DFT results

compound & space group & case & theory & remark & result \\
\hline
rhombohedral MoS$_2$ & - & Ge dopant on a Mo site ($\mathrm{Ge_{Mo}}$), substitution level 1/16 & r²SCAN+D3(BJ) & doubtful: the moment doesn't fit the electron count, so bands are partly filled on this k-mesh & total spin magnetic moment of the cell 1.75 Bohr magnetons; highest spin moment of any atom 0.201 Bohr magnetons \\
ordered InSe$_{0.75}$S$_{0.25}$ & R3m & neutral In vacancy defect ($\mathrm{Vac_{In}}$) (site 4 of 4), 32-atom supercell & rVV10 & doubtful & total spin magnetic moment of the cell 0.197 Bohr magnetons; highest spin moment of any atom 0.050 Bohr magnetons \\
ZnFePO$_5$ & P$\bar{1}$ & neutral O vacancy defect ($\mathrm{Vac_{O}}$) (site 2 of 5), 32-atom supercell & r²SCAN+rVV10 & - & total spin magnetic moment of the cell 0.000 Bohr magnetons; highest spin moment of any atom 3.930 Bohr magnetons \\
Fe$_3$PtNi$_4$ & R$\bar{3}$m & neutral Ni vacancy defect ($\mathrm{Vac_{Ni}}$) (next to 6 Fe and 6 Ni), 32-atom supercell & PBEsol & doubtful & total spin magnetic moment of the cell 42.71 Bohr magnetons \\